Computed values

At the r2SCAN+rVV10 level, P42/nmc tetragonal HfO2, Ba on 3.12% of cation sites, compensating O vacancies on 1.56% of O sites (-3% biaxial strain relative to the polar phase's (111) plane, lowest-energy orientation for this phase, one Hf31BaO63 SQS cell) (remark: the tetragonal cell is distorted, and is tetragonal only on average) shows a ⟨Z*⟩ of Ba of 2.84 e, a ⟨Z*⟩ of Hf of 5.20 e and a ⟨Z*⟩ of O of -2.60 e.